Computed values

r2SCAN predicts that tetragonal (P42/nmc) HfO₂:Mg with Mg at a cation-site fraction of 3.12% and compensating V_O at an O-site fraction of 1.56% (clamped to the polar phase's (001) plane at -2% biaxial strain, in its own lowest orientation, one quasi-random Hf31MgO63 cell) (remark: not checked against measurements; the tetragonal cell is distorted, and is tetragonal only on average) has a min(apc, bpc, cpc) of 4.927 angstrom, a second-longest pseudocubic lattice parameter of 5.134 angstrom and a largest pseudocubic lattice parameter of 5.258 angstrom.
harmonic transition-state theory on optB88-vdW//rev-vdW-DF2 gives the decomposition of surface-bound CCHCHCO to surface-bound CCCHCO and hydrogen adatom on Mo(110) (remark: the same calculation in rev-vdW-DF2 missed its lab check on barriers) a log10 of the forward rate coefficient in s⁻¹ at 200 °C of 2.5, a log10 of the forward rate coefficient in s⁻¹ at 300 °C of 4.4, a log10 of the forward rate coefficient in s⁻¹ at 400 °C of 5.8 and a log10 of the reverse rate coefficient in s⁻¹ per surface site at 300 °C, for unit coverages of the reacting species of 4.0.
HSE06 predicts that the point defect Te_Ge in Ge has a nearest-neighbor Te-Ge distance (charge state +1) of 2.68 angstrom and an off-center displacement of Te (charge state +1) of 0.04 angstrom.
ωB97M-V/SMD//B3LYP-D4 with no outer waters and a literature proton hydration energy predicts that the solution-phase equilibrium [VOCl(OH)(H₂O)₃]⁺ ⇄ [VO₂Cl(H₂O)₃] + H⁺ (solvent: water) (remark: this method missed its lab check; the method's mean absolute error on like measurements is 4.1 log units) has a pKa value at 25 °C of -8.0 and a standard free energy of reaction (ΔG°_r, 25 °C) of -45.7 kJ mol⁻¹.
ωB97M-V//ωB97X-D3(BJ) predicts that the gas-phase dissociative electron attachment e⁻ + InMe2(GeH3) → InMe(GeH3)⁻ + CH3 (remark: not checked against measurements) has a thermochemical threshold at 0 K of 0.92 eV.
PBEsol on HSE06 geometries predicts that the model's 2 Hf atoms bonded to eight O in the orthorhombic Hf0.5Zr0.5O2 in a stack of o-phase Hf₀.₅Zr₀.₅O₂(100) on an amorphous SiO₂ layer (remark: atoms' shifts narrowly missed their lab check; one small model of the interface; the alloy is an ordered stand-in; the frozen core made Hf's shifts 21% too large in test molecules) has a mean initial-state Hf 4f binding-energy shift (relative to the mean line inside the orthorhombic Hf0.5Zr0.5O2) of 0.29 eV, a lowest initial-state Hf 4f binding-energy shift (relative to the mean line inside the orthorhombic Hf0.5Zr0.5O2) of 0.27 eV and a highest initial-state Hf 4f binding-energy shift (relative to the mean line inside the orthorhombic Hf0.5Zr0.5O2) of 0.31 eV.
transition-state theory on r2SCAN+rVV10 (no better than guessing on published processes) predicts that the initial uptake of tetrakis(dimethylamido)hafnium after the inhibitor butanethiol (100 Pa; a full layer wherever it stays) on TiN(111) bearing a full monolayer of O on the next N sites, one third of them capped with H, vs. amorphous HfO₂ at 6.7 OH/nm² (precursor at 10 Pa) (remark: this method missed its lab check on sticking probabilities; first steps on ideal surfaces, not a film's selectivity; one patch of a glass that a learned potential made; the limits are for a further step that takes 1 s or no time; this approach missed its lab check on selectivity; uptake on HfO2 may be too low; uptake on oxidised TiN is rough) has a lower limit of log10 of the uptake rate on oxidised TiN over that on HfO₂ at 150 °C of 0.0, a lower limit of log10 of the uptake rate on oxidised TiN over that on HfO₂ at 250 °C of 0.0, a log10 of the oxidized-TiN/HfO₂ uptake rate ratio, upper limit, at 150 °C of 4.4 and a log10 of the oxidized-TiN/HfO₂ uptake rate ratio, upper limit, at 250 °C of 5.7.
CCSD(T)//ωB97X-D3(BJ) gives gas-phase negative ion formation via e⁻ + CF₃OH → CF₃O + H⁻ (parent molecule: trifluoromethanol) (remark: not checked against measurements) a thermochemical threshold at 0 K of 4.35 eV.
r2SCAN+rVV10 predicts that the etch step HCl(g) → Cl (on 1 Al and 2 Ni) + H (on 1 Al and 1 Ni) (HCl breaking its H-Cl bond) on bare NiAl(110) (0.92 nm² cell) (remark: not checked against measurements) has an adsorption energy before reaction (negative if bound) of -0.24 eV and a ΔE_rxn (separated reactants → product) of -1.40 eV.
r2SCAN+rVV10 gives the antipolar Pbca phase of Hf₀.₅Zr₀.₅O₂ with 6.25% cation-site Y and 3.12% anion-site F substitution (stress-free, one quasi-random Hf15Zr15Y2O62F2 cell) an effective CN of O of 3.4, a mean bond length around O of 2.144 angstrom, an effective CN of F of 3.0 and a mean bond length around F of 2.216 angstrom.
optB88-vdW//r2SCAN+rVV10 gives the reaction MoO2Cl2 → MoO2Cl* + Cl* at a full inhibitor layer of bis(dimethylamino)dimethylsilane (bound by SiMe2(NMe2)2 → SiC6H17N2* + ½ H2; 1.2 per nm²), less one molecule per cell, on Pt(111) (clean surface) (1.67 nm² cell) (remark: not checked against measurements) a transition-state level, with the zero of energy at the separated reactants of -1.44 eV, a change in transition-state energy due to the inhibitor (inhibited − uninhibited, most favorable site on each) of -0.33 eV and a final-state energy with products adsorbed, relative to reactants at infinite separation of -1.69 eV.
ωB97M-V//PBE0-D3(BJ) gives the gas-phase reaction TiCl3(OCH2CF3) → TiCl3 + OCH2CF3 (remark: not checked against measurements; unsure, as CCSD(T) disagrees) a BDE at 298 K of 363.5 kJ mol⁻¹, a Gibbs free energy of reaction at 298 K and 1 bar of 312 kJ mol⁻¹, a Gibbs free energy of reaction at 500 K and 1 bar of 275 kJ mol⁻¹ and a Gibbs free energy of reaction at 700 K and 1 bar of 238 kJ mol⁻¹.
ωB97X-D3(BJ) predicts that Ga(C₂H₅)₃ + Si₂H₆ → GaH(C₂H₅)₂ + CH₃CH₂SiH₂SiH₃ (gas-phase ligand exchange) has an entropy change of the reaction at 298 K and 1 bar of 25.9 J/(mol K) and a ZPE correction to ΔH_rxn of 1.1 kJ mol⁻¹.
r2SCAN+rVV10 gives a free-standing (-111) film of 4 cation layers cut from monoclinic (P21/c) HfO2 (bare) (remark: not checked against measurements) an effective co-ordination number of cation layer 1, counting inwards from each face and averaging the two of 5.8 and an effective co-ordination number of cation layer 2, counting inwards from each face and averaging the two of 6.8.
dielectric-dependent range-separated hybrid r2SCAN gives manganese atom replacing tungsten in a free-standing 2H-WSe₂ monolayer (remark: such values missed their lab check) a (0/+) thermodynamic transition level above the valence band edge of 0.83 eV, a (0/+) thermodynamic transition level below the conduction band edge of 1.75 eV, a (+1/0) transition level referenced to vacuum of -4.94 eV, a (-/0) thermodynamic transition level above the valence band edge of 1.64 eV, a (-/0) thermodynamic transition level below the conduction band edge of 0.94 eV and a (0/-1) transition level referenced to vacuum of -4.12 eV.
ωB97X-D3(BJ) gives ScBr₃ + Zn(C₂H₅)₂ → Sc(C₂H₅)Br₂ + Zn(C₂H₅)Br (gas-phase ligand exchange) a R_Sc–Br (reacting bond in reactant 1) of 2.41 angstrom, a Mayer bond order in reactant 1 of the Sc–Br bond involved in the reaction of 1.12, a Hirshfeld atomic charge on scandium in reactant 1 of 0.59 e, a length of the reacting Zn–C bond in the second reactant of 1.96 angstrom, a BO_Mayer(Zn–C) of the reacting bond in reactant 2 of 0.97 and a Hirshfeld partial charge on the Zn atom of the second reactant of 0.48 e.
HISS gives a Si dangling bond (backed by three O) with added F near the interface of SiO2 on Si0.75Ge0.25(110) strained to Si (4.3 Å into the amorphous SiO2 from interface 2) (remark: one site in one model; shallow levels aren't counted; a lower structure may be missing) a lowest-energy charge state over the entire Si₀.₇₅Ge₀.₂₅ bandgap of 0.00 e.
PBE0-D3(BJ) predicts that the gas-phase reaction AlH2Et → AlH3 + C2H4 has a magnitude of the imaginary vibrational frequency at the first-order saddle point of 686 1/cm, a r‡(C···H), breaking of 1.760 angstrom, a r‡(Al···C), breaking of 2.149 angstrom and a dTS(Al-H), forming bond of 1.660 angstrom.
r2SCAN predicts that In2O3 (Ia-3) with Zr on 3.12% of the In sites (9.5×10²⁰ cm⁻³) (periodic array of neutral dopants, site beside 6 O, at the undoped r2SCAN lattice, site symmetry 2, no spin-orbit coupling) (remark: the same calculation in HSE06 missed its lab check; another form is close in energy, and other methods may prefer it) has a height of the Fermi level above the valence band top of 2.909 eV, an upward shift of the absorption onset energy of 1.276 eV, an electron optical mass of 0.399 m_e and a bare plasma energy of 1.82 eV.
r2SCAN gives an O vacancy in amorphous In-Zn oxide (In:Zn = 1:1) (162-atom sample no. 1) (remark: a learned potential made the glass; not checked against measurements) a mean energy over all O sites relative to the most stable form found, charge +2, each only locally relaxed of 1.30 eV and a SD of the energy distribution over all O sites, charge +2, each site only locally relaxed of 0.53 eV.
transition-state theory with Eckart tunneling on ωB97M-V//ωB97X-D3(BJ) predicts that the gas-phase reaction C6H5NH2 + cyclo[CH2SiH2CH2SiH2] → C6H5NHSiH2CH2SiH2CH3 (second reactant: a molecular model of a carbosilane ring of two Si; surface modeled: a low-k organosilicate) (remark: not checked against measurements) has a log10(k∞/cm³ molecule⁻¹ s⁻¹) at 100 °C of -34.5, a log10(k∞/cm³ molecule⁻¹ s⁻¹) at 200 °C of -30.5, a log10(k∞/cm³ molecule⁻¹ s⁻¹) at 300 °C of -27.8 and a log10(k∞/cm³ molecule⁻¹ s⁻¹) at 400 °C of -25.9.
LAK on r2SCAN geometries predicts that an O atom (bonded to 1 Ga and 2 Zn; 2.93 Å from the defect) at an O vacancy holding one H (charge +1; as H on metal; the missing O was bonded to 1 Ga and 2 Zn; nearest metals Ga at 1.9 Å, Zn at 2.0 Å, Zn at 2.6 Å, Zn at 2.8 Å and Zn at 2.9 Å) in amorphous GaZnO_x (Ga/Zn = 1/5) (remark: such values missed their lab check; a learned potential made the glass; includes a lasting rearrangement of the glass) has a ¹⁷O quadrupolar coupling constant C_Q of 4.12 MHz.
PBEsol on HSE06 geometries gives the point defect Taᵢ in β-Si₃N₄ (charge +2, spin 3/2, about S6 symmetry, nucleus: Si with 4 N at 1.72 to 1.79 Å, 3.47 Å from the atom with the most spin, mean of 6 alike) a Voronoi spin population of the atom of 0.010 electrons.
LAK + defect scattering theory gives the point defect Oᵢ in CoSi₂ (Fm3̄m) (remark: not checked against measurements) a dilute-limit defect resistivity per at.% of 8.06 μΩ cm per at.%.
transition-state theory on optB88-vdW//r2SCAN+rVV10 gives the reaction OH* + PhSH → SPh* + H2O (PhSH = benzenethiol) on amorphous SiO2 with 4.1 OH per nm² (1.45 nm² cell, gas at 10 Pa) (remark: r2SCAN+rVV10 missed its lab check on sticking probabilities; one patch of a glass that a learned potential made; the slab has a lower form) a log10 of net reaction events per site per second at 150 °C, disregarding competing reactions of -12.2, a log10 of net reaction events per site per second at 250 °C, disregarding competing reactions of -10.2, a log10 of net reaction events per site per second at 350 °C, disregarding competing reactions of -8.9 and a log10 of net reaction events per site per second at 450 °C, disregarding competing reactions of -8.0.
rev-vdW-DF2//r2SCAN+rVV10 predicts that the reaction Zr* + 4 F* + 3 HCl(g) → Zr vacancy + ZrFCl3(g) + 3 HF(g) at a top Zr atom (originally bonded to 6 F) on ZrF₄(100) in the β phase (1.54 nm² cell) (remark: r2SCAN+rVV10 missed its lab check on which materials etch) has an energy change of the overall reaction per etched atom of 3.24 eV.
HSE06 on r2SCAN geometries predicts that an In atom (bonded to 4 O and 1 H; to 5 O without the defect; 1.84 Å from the defect) at an O vacancy holding one H (charge +1; as H on metal; the missing O was bonded to 3 In and 1 Zn; nearest metals Zn at 1.7 Å, In at 2.2 Å, In at 2.5 Å, In at 2.6 Å and In at 3.4 Å) in amorphous mixed oxide of indium, gallium and zinc in the atomic proportions 3:1:2 (remark: such values missed their lab check, which had only other elements; a learned potential made the glass; includes a lasting rearrangement of the glass) has a nuclear quadrupole interaction constant C_Q(¹¹⁵In) of 189 MHz.
LAK on r2SCAN geometries predicts that an H atom (neighbours Ga at 1.54 Å (which has 3 O); nearest O at 2.74 and 2.80 Å) at an O vacancy holding one H (charge 0; as H on metal; the missing O was bonded to 2 Ga and 1 Zn; nearest metals Ga at 1.8 Å, Ga at 2.1 Å, Zn at 2.4 Å, Ga at 3.6 Å and Ga at 3.6 Å) in amorphous GaZnO_x (Ga/Zn = 2/1) (remark: a learned potential made the glass; it may ionize in a larger cell; this form is never the stable one in HSE06) has a s contribution to the local spin moment in the PAW sphere of 0.013 electrons.
r2SCAN gives an In atom (with a share of the trapped electrons; neighbours O at 2.14, 2.21, 2.22 and 2.56 Å; nearest metal Ga at 2.65 Å; 1.84 Å from the defect) at an O vacancy (charge 0; the missing O was bonded to 2 In and 1 Ga; nearest metals Ga at 1.8 Å, In at 1.8 Å, In at 2.7 Å, Ga at 2.9 Å and Zn at 3.3 Å) in low-density amorphous InGaZnO₄ (5.53 g/cm³) (remark: not checked against measurements; a learned potential made the glass; with the core hole its sign may differ) an initial-state In 1s core-level binding energy shift relative to the In average in the defect-free film of 0.01 eV and an initial-state ΔBE(In 1s) vs. the same atom without the defect of 0.31 eV.
CCSD(T)//ωB97X-D3(BJ) gives the gas-phase dissociative ionization e⁻ + dmae → CH2NMe2 + HCHO⁺ + 2 e⁻ (parent molecule: 2-dimethylaminoethoxyl radical) (remark: not checked against measurements) a thermochemical threshold at 0 K of 10.98 eV.
transition-state theory on r2SCAN+rVV10 gives the reaction [C2H6N]* + Ru(EtCp)(dmpd) → dmpd* + [C2H6N]Ru(EtCp)* (Ru(EtCp)(dmpd) = (2,4-dimethylpentadienyl)(ethylcyclopentadienyl)ruthenium) at a full inhibitor layer of bis(dimethylamino)dimethylsilane (bound by SiMe2(NMe2)2 → SiC4H12N* + C2H6N*; 1.1 per nm²), less one molecule per cell, on pristine TiN(100) (1.78 nm² cell, gas at 10 Pa) (remark: not checked against measurements; a structure isn't fully relaxed; from a constrained structure, not a true saddle; its electronic state is in doubt; other bonds change too; with estimated vibrations) a log10 of net reaction events per site per second at 150 °C, disregarding competing reactions of -34.1, a log10 of net reaction events per site per second at 250 °C, disregarding competing reactions of -27.9 and a log10 of net reaction events per site per second at 350 °C, disregarding competing reactions of -23.6.
HSE06 gives polar orthorhombic (Pca21) HfO₂ with V on 3.12% of the cation sites and N on 1.56% of the anion sites (stress-free, one quasi-random Hf31VO63N cell) (remark: not checked against measurements) a B_VRH of 204 GPa and an isotropic aggregate shear modulus, (GV + GR)/2 of 112 GPa.